{"compound": "bare TiN(100) surface relative to an amorphous Si₃N₄ surface with NH₂ and NH densities of 4.3 and 4.3 nm⁻²", "system": "initial uptake of tricarbonyl(trimethylenemethane)ruthenium after the inhibitor acetylacetone (enol) (100 Pa; a layer with a one-molecule gap in each cell wherever it stays), precursor pressure at the surface 10 Pa", "method": "transition-state theory on rev-vdW-DF2//r2SCAN+rVV10 (no better than guessing on published processes)", "remark": "this method missed its lab check on sticking probabilities; first steps on ideal surfaces, not a film's selectivity; one patch of a glass that a learned potential made; the limits are for a further step that takes 1 s or no time; the slab has a lower form; this approach missed its lab check on selectivity; uptake on TiN(100) may be too low", "lower-bound log₁₀ uptake-rate ratio, TiN(100)/Si₃N₄, at 150 °C": -24.9, "lower-bound log₁₀ uptake-rate ratio, TiN(100)/Si₃N₄, at 250 °C": -20.6, "lower-bound log₁₀ uptake-rate ratio, TiN(100)/Si₃N₄, at 350 °C": -17.6, "upper limit of the common logarithm of the ratio of the uptake rate on the (100) surface of TiN to that on Si₃N₄ at 150 °C": -19.8, "upper limit of the common logarithm of the ratio of the uptake rate on the (100) surface of TiN to that on Si₃N₄ at 250 °C": -15.1, "upper limit of the common logarithm of the ratio of the uptake rate on the (100) surface of TiN to that on Si₃N₄ at 350 °C": -13.0}